Crystal; Space group; System; Functional; Electronic density of states near the Fermi level (within about 0.2 eV) [states/eV per atom]
Ga₂NP; P3m1; under biaxial strain of -3% in the (0001) plane; r2SCAN; 0.083